Calculated properties

With DFT (r2SCAN), we obtain for Ru substituting for Si at the Σ9 (221)[1-10] symmetric tilt grain boundary in fluorite CoSi2 (most stable site, one solute atom per 1.27 nm²) a nearest Si neighbor distance of the Ru solute of 2.36 Å, a nearest Co neighbor distance of the Ru solute of 2.64 Å, a QTAIM charge of the Ru solute of -0.48 e and a Voronoi volume of the Ru solute of 12.3 Å^3.